We ran ωB97X-D3(BJ) on gaseous Ga(OiPr)2⁺ (singlet, cation of: diisopropoxogallium) and found that its Hirshfeld partial charge on gallium is 0.80 e and its Hirshfeld charge on each isopropoxo ligand is 0.10 e.

When gaseous GaH2(AsH3) (name: (arsine)dihydridogallium) is calculated with ωB97X-D3(BJ), the Hirshfeld partial charge on gallium is 0.06 e, the Hirshfeld atomic charge of each terminal H bound to the Ga centre is -0.14 e, the Hirshfeld charge on the arsine ligand is 0.22 e, the Ga Hirshfeld spin population is 0.74, the Hirshfeld N$_{α}$ − N$_{β}$ for each terminal H on the central Ga is 0.06 and the Hirshfeld spin population on the arsine ligand is 0.14.

We ran ωB97X-D3(BJ) on gaseous GaHCl2⁺ (doublet, cation of: dichlorohydridogallium) and found that its Hirshfeld partial charge on gallium is 0.72 e, its Hirshfeld partial charge on hydrogen is 0.02 e, its charge on each chlorine atom by Hirshfeld partitioning is 0.13 e, its Ga Hirshfeld spin population is 0.01, its H Hirshfeld spin population is 0.00 and its Hirshfeld spin density on each chlorine atom is 0.50.

We ran ωB97X-D3(BJ) on gaseous GaH3(NH3)⁻ (doublet, in loosely held pieces, anion of: amminetrihydridogallium) (remark: the ion is at best metastable) and found that its Hirshfeld partial charge on gallium is -0.28 e and its Ga Hirshfeld spin population is 0.84.

When gaseous GaMe2(CF3)⁺ (doublet, cation of: dimethyl(trifluoromethyl)gallium) is calculated with ωB97X-D3(BJ), the Hirshfeld partial charge on gallium is 0.72 e, the Hirshfeld charge q(CH3) of each methyl ligand is 0.03 e, the CF3 Hirshfeld charge is 0.22 e, the Ga Hirshfeld spin population is 0.10, the Hirshfeld spin population on each methyl ligand is 0.03 and the sum of Hirshfeld atomic spin populations over the trifluoromethyl ligand is 0.84.

When gaseous GaMe2(SiCl3)⁻ (doublet, anion of: dimethyl(trichlorosilyl)gallium) is calculated with ωB97X-D3(BJ), the Hirshfeld partial charge on gallium is 0.08 e, the Hirshfeld charge q(CH3) of each methyl ligand is -0.28 e, the Hirshfeld charge on the trichlorosilyl ligand is -0.51 e, the Ga Hirshfeld spin population is 0.65, the Hirshfeld spin population on each methyl ligand is 0.08 and the Hirshfeld spin population on the trichlorosilyl ligand is 0.19.

When gaseous GaH3(thf)⁻ (doublet, in loosely held pieces, anion of: trihydrido(tetrahydrofuran)gallium) is calculated with ωB97X-D3(BJ) (remark: the ion is at best metastable), the Hirshfeld partial charge on gallium is -0.24 e and the Ga Hirshfeld spin population is 0.82.

We ran ωB97X-D3(BJ) on gaseous GaMe(hfac) (name: (hexafluoroacetylacetonato)(methyl)gallium) and found that its Hirshfeld partial charge on gallium is 0.70 e, its Hirshfeld partial charge on the methyl (Me) ligand is -0.03 e, its Hirshfeld charge on the hexafluoroacetylacetonato ligand is -0.66 e, its Ga Hirshfeld spin population is 0.01, its Hirshfeld spin population of the methyl group is 0.00 and its Hirshfeld spin population on the hexafluoroacetylacetonato ligand is 0.99.

When gaseous GaMe2(StBu) (name: (tert-butanethiolato)dimethylgallium) is calculated with ωB97X-D3(BJ), the Hirshfeld partial charge on gallium is 0.46 e, the Hirshfeld charge q(CH3) of each methyl ligand is -0.15 e and the Hirshfeld charge on the tert-butanethiolato ligand is -0.16 e.

When gaseous GaMeI⁻ (singlet, anion of: iodo(methyl)gallium) is calculated with ωB97X-D3(BJ), the Hirshfeld partial charge on gallium is -0.12 e, the Hirshfeld partial charge on the methyl (Me) ligand is -0.37 e and the Hirshfeld partial charge on iodine is -0.51 e.

When gaseous Ga(O2CH)⁻ (doublet, rearranged, anion of: (formato)gallium) is calculated with ωB97X-D3(BJ), the Hirshfeld partial charge on gallium is -0.37 e and the Ga Hirshfeld spin population is 0.91.

When gaseous GaHFCl⁻ (doublet, anion of: chlorofluorohydridogallium) is calculated with ωB97X-D3(BJ), the Hirshfeld partial charge on gallium is 0.05 e, the Hirshfeld partial charge on hydrogen is -0.19 e, the Hirshfeld partial charge on fluorine is -0.42 e, the Hirshfeld partial charge on chlorine is -0.43 e, the Ga Hirshfeld spin population is 0.75 and the H Hirshfeld spin population is 0.12.

We ran ωB97X-D3(BJ) on gaseous GaCpMe2⁺ (doublet, cation of: (cyclopentadienyl)dimethylgallium) and found that its Hirshfeld partial charge on gallium is 0.61 e, its total Hirshfeld charge of the cyclopentadienyl group is 0.49 e, its Hirshfeld charge q(CH3) of each methyl ligand is -0.04 e, its Ga Hirshfeld spin population is 0.02, its total Hirshfeld spin population of the C5H5 fragment is 0.97 and its Hirshfeld spin population on each methyl ligand is 0.

We ran ωB97X-D3(BJ) on gaseous Ga(OH) (name: hydroxogallium) and found that its Hirshfeld partial charge on gallium is 0.28 e and its Hirshfeld charge on the OH ligand is -0.29 e.

When gaseous GaH3(CO)⁻ (doublet, anion of: carbonyltrihydridogallium) is calculated with ωB97X-D3(BJ), the Hirshfeld partial charge on gallium is 0.08 e, the charge on each hydrogen atom by Hirshfeld partitioning is -0.21 e, the Hirshfeld charge of the carbonyl ligand is -0.45 e, the Ga Hirshfeld spin population is 0.17, the Hirshfeld spin density on each hydrogen atom is 0.01 and the integrated spin density on the CO ligand (Hirshfeld partitioning) is 0.79.

When gaseous GaH3(C2H4) (name: (ethylene)trihydridogallium) is calculated with ωB97X-D3(BJ), the Hirshfeld partial charge on gallium is 0.26 e, the Hirshfeld atomic charge of each terminal H bound to the Ga centre is -0.14 e and the Hirshfeld charge on the C2H4 ligand is 0.16 e.

When gaseous GaCl2(NH2)⁻ (doublet, anion of: amidodichlorogallium) is calculated with ωB97X-D3(BJ), the Hirshfeld partial charge on gallium is 0.15 e, the charge on each chlorine atom by Hirshfeld partitioning is -0.41 e, the Hirshfeld fragment charge of the amide (NH2) ligand is -0.32 e, the Ga Hirshfeld spin population is 0.71, the Hirshfeld spin density on each chlorine atom is 0.10 and the Hirshfeld spin density on the amido ligand is 0.09.

We ran ωB97X-D3(BJ) on gaseous GaMe(NH2)2 (name: diamido(methyl)gallium) and found that its Hirshfeld partial charge on gallium is 0.53 e, its Hirshfeld partial charge on the methyl (Me) ligand is -0.15 e and its partial charge carried by each NH₂ moiety in the Hirshfeld scheme is -0.19 e.

We ran ωB97X-D3(BJ) on gaseous GaPhCl2⁺ (doublet, cation of: dichloro(phenyl)gallium) and found that its Hirshfeld partial charge on gallium is 0.55 e, its Hirshfeld charge on the phenyl ligand is 0.74 e, its charge on each chlorine atom by Hirshfeld partitioning is -0.14 e, its Ga Hirshfeld spin population is 0.00, its Hirshfeld spin population on the phenyl ligand is 1 and its Hirshfeld spin density on each chlorine atom is 0.00.

We ran ωB97X-D3(BJ) on gaseous GaMe2(CH2SiMe3)⁺ (doublet, cation of: dimethyl(trimethylsilylmethyl)gallium) and found that its Hirshfeld partial charge on gallium is 0.58 e, its Hirshfeld charge q(CH3) of each methyl ligand is -0.03 e, its Hirshfeld charge on the trimethylsilylmethyl ligand is 0.48 e, its Ga Hirshfeld spin population is 0.13, its Hirshfeld spin population on each methyl ligand is 0.05 and its Hirshfeld spin population on the trimethylsilylmethyl ligand is 0.77.

We ran ωB97X-D3(BJ) on gaseous GaMe2(CH2Ph)⁻ (doublet, anion of: (benzyl)dimethylgallium) and found that its Hirshfeld partial charge on gallium is 0.08 e, its Hirshfeld charge q(CH3) of each methyl ligand is -0.32 e, its Hirshfeld charge on the benzyl ligand is -0.44 e, its Ga Hirshfeld spin population is 0.71, its Hirshfeld spin population on each methyl ligand is 0.09 and its Hirshfeld spin population on the benzyl ligand is 0.11.

When gaseous GaMe3(SMe2)⁻ (doublet, in loosely held pieces, anion of: (dimethyl sulfide)trimethylgallium) is calculated with ωB97X-D3(BJ), the Hirshfeld partial charge on gallium is 0.34 e and the Ga Hirshfeld spin population is 0.00.

When gaseous Ga(iPr)2⁺ (singlet, cation of: diisopropylgallium) is calculated with ωB97X-D3(BJ), the Hirshfeld partial charge on gallium is 0.77 e and the Hirshfeld charge on each isopropyl ligand is 0.11 e.

When gaseous GaMeBr⁺ (singlet, cation of: bromo(methyl)gallium) is calculated with ωB97X-D3(BJ), the Hirshfeld partial charge on gallium is 0.80 e, the Hirshfeld partial charge on the methyl (Me) ligand is 0.13 e and the Hirshfeld partial charge on bromine is 0.07 e.

When gaseous Ga(NH2)3⁻ (doublet, anion of: triamidogallium) is calculated with ωB97X-D3(BJ) (remark: the ion is at best metastable), the Hirshfeld partial charge on gallium is 0.06 e, the partial charge carried by each NH₂ moiety in the Hirshfeld scheme is -0.35 e, the Ga Hirshfeld spin population is 0.68 and the Hirshfeld spin on each NH2 group is 0.11.

We ran ωB97X-D3(BJ) on gaseous Ga(CF3)3⁺ (doublet, cation of: tris(trifluoromethyl)gallium) and found that its Hirshfeld partial charge on gallium is 0.65 e, its least positive Hirshfeld charge on one trifluoromethyl ligand is 0.02 e, its most positive Hirshfeld charge on one trifluoromethyl ligand is 0.31 e, its Ga Hirshfeld spin population is 0.15, its lowest Hirshfeld spin population on one trifluoromethyl ligand is 0.05 and its highest Hirshfeld spin population on one trifluoromethyl ligand is 0.75.

We ran ωB97X-D3(BJ) on gaseous GaF2 (name: gallium difluoride) and found that its Hirshfeld partial charge on gallium is 0.60 e, its charge on each fluorine atom by Hirshfeld partitioning is -0.30 e, its Ga Hirshfeld spin population is 0.78 and its Hirshfeld spin density on each fluorine atom is 0.11.

When gaseous GaH3(AsH3) (name: (arsine)trihydridogallium) is calculated with ωB97X-D3(BJ), the Hirshfeld partial charge on gallium is 0.17 e, the Hirshfeld atomic charge of each terminal H bound to the Ga centre is -0.14 e and the Hirshfeld charge on the arsine ligand is 0.26 e.

When gaseous GaFCl (name: chlorofluorogallium) is calculated with ωB97X-D3(BJ), the Hirshfeld partial charge on gallium is 0.50 e, the Hirshfeld partial charge on fluorine is -0.30 e, the Hirshfeld partial charge on chlorine is -0.20 e, the Ga Hirshfeld spin population is 0.74, the F Hirshfeld spin population is 0.10 and the Cl Hirshfeld spin population is 0.17.

When gaseous GaMe(NMe2)2⁺ (doublet, cation of: bis(dimethylamido)(methyl)gallium) is calculated with ωB97X-D3(BJ), the Hirshfeld partial charge on gallium is 0.60 e, the Hirshfeld partial charge on the methyl (Me) ligand is -0.03 e, the lowest charge on any dimethylamino ligand from Hirshfeld population analysis is -0.02 e, the maximum Hirshfeld group charge q(NMe2) of an individual dimethylamido ligand is 0.45 e, the Ga Hirshfeld spin population is 0.02 and the Hirshfeld spin population of the methyl group is 0.01.

When gaseous GaCl(NEtMe)⁻ (singlet, anion of: chloro(ethylmethylamido)gallium) is calculated with ωB97X-D3(BJ), the Hirshfeld partial charge on gallium is -0.07 e, the Hirshfeld partial charge on chlorine is -0.46 e and the net Hirshfeld charge on the ethylmethylamide ligand is -0.46 e.

When gaseous GaF3(PMe3)⁻ (doublet, in loosely held pieces, anion of: trifluoro(trimethylphosphine)gallium) is calculated with ωB97X-D3(BJ), the Hirshfeld partial charge on gallium is 0.26 e, the charge on each fluorine atom by Hirshfeld partitioning is -0.39 e, the Ga Hirshfeld spin population is 0.79 and the Hirshfeld spin density on each fluorine atom is 0.07.